Computed values

(101)-oriented alpha-cristobalite SiO₂ with 4.9 Q3 Si-OH surface sites per nm², band of the Si-O stretch of O bonded to Hf and Si (mixed with the bend of OH bonded to Hf and Si; one mode per cell) at the reacting site after the step O-HfCl3* + Me2NNH2 → O-HfCl2(NHNMe2)* + HCl (earlier: HfCl4 binds at O-H and loses Cl as HCl), slab model with a cell area of 1.6 nm² by rev-vdW-DF2 (remark: such values missed their lab check in r2SCAN+rVV10; the product may have lower forms) => vibrational frequency in the harmonic approximation 1024 cm^-1